First-principles data

We ran HSE06 hybrid DFT on Ga on Hf's site next to a vacancy of O in HfZrO4 in Pc (polar orthorhombic phase, Hf and Zr in alternate (001) planes, charge -2, spin 1/2, on the O site with 2 Hf and 1 Zr at a mean 2.11 Å, about C1 symmetry, nucleus: Zr with 7 O at 2.05 to 2.30 Å, with the most spin) and found that its Voronoi spin population of the atom is 0.268 electrons, its integrated s spin density inside the atomic PAW sphere is 0.020 electrons, its PAW-sphere p spin population of the atom is 0.003 electrons, its d-orbital spin population in the atom's PAW sphere is 0.180 electrons and its f component of the site's PAW-sphere spin magnetisation is 0.001 electrons.
We ran HSE06 hybrid DFT on the V(O)–C(O) complex in orthorhombic HfO2 in Pca21, No. 29 (charge +1, spin 1/2, on the O site with 4 Hf at a mean 2.18 Å and the O site with 4 Hf at a mean 2.18 Å, about C1 symmetry, nucleus: Hf with 6 O at 2.06 to 2.34 Å and 1 C at 2.44 Å, 2.44 Å from the atom with the most spin) (remark: this charge is never the stable one; the electron may be partly the host's own; the isotropic part lacks core polarization) and found that its Hf-177 isotropic HFCC is 33.7 MHz and its ¹⁷⁷Hf anisotropic hyperfine parameter b (A∥ = a + 2b) is 7.44 MHz.
When the ligand transfer O* + Hacnac → O-H* + acnac* (acnac = 4-iminopent-2-en-2-olate), which hands acnac to a top Sn atom (originally bonded to 5 O) on pristine rutile SnO2(110) (simulation cell with a 1.29 nm² cross-section parallel to the surface) is calculated with transition-state theory on RPBE//r2SCAN+rVV10 (remark: not checked against measurements; sensitive to the slab's thickness), the log10 of the rate coefficient in s⁻¹ for crossing the activation barrier from the adsorbed state, 150 °C is 11.2, the log10 of the rate coefficient in s⁻¹ for crossing the activation barrier from the adsorbed state, 250 °C is 11.5 and the log10 of the rate coefficient in s⁻¹ for crossing the activation barrier from the adsorbed state, 350 °C is 11.7.
We ran rev-vdW-DF2 on the band of the antisymmetric C-H stretch of CH3 bonded to Si (2 modes per cell) at the reacting site after the step SiH3CH3(g) → SiH2CH3* + H* (at neighbouring atoms of two dimers in one row (bare Si and bare Ge)) on pristine Si(001)(2×1) (cell covering 2.4 square nanometres) (remark: not checked against measurements; the product may have lower forms) and found that its infrared intensity I_⊥ (per cell, field perpendicular to the surface plane) is 1.0 km/mol.